First-principles data

| Formula | Symmetry | Functional | Mean phonon frequency (Mg) [cm-1] | Mean phonon frequency (Fe) [cm-1] | Mean phonon frequency (Si) [cm-1] | Mean phonon frequency (O) [cm-1] |
|---|---|---|---|---|---|---|
| Fe1 Mg3 O8 Si2 | Pmc21, No. 26 | r2SCAN+U | 323 | 204 | 591 | 500 |